| Formula | Space group | System | Theory | Result |
|---|---|---|---|---|
| orthorhombic iridium monosilicide | No. 62 | interstitial beryllium (Be_i) diffusion, lattice constants ordered as b < a < c | DFT-r2SCAN | net Bader charge of the Be atom in the transition state 1.59 e; Be magnetic moment at the saddle point 0 μB; relaxation volume at the saddle point 11.6 Å^3; nearest beryllium-iridium distance at the transition state 2.03 Å; nearest beryllium-silicon distance at the transition state 2.05 Å |
| hexagonal tantalum mononitride | No. 189 | vacancy-assisted beryllium migration, substituting for Ta, as a complex with a vacant Ta site | DFT-r2SCAN | net Bader charge of the Be atom in the transition state 1.65 e; Be magnetic moment at the saddle point 0.02 μB; relaxation volume at the saddle point -4.6 Å^3; nearest beryllium-nitrogen distance at the transition state 1.74 Å |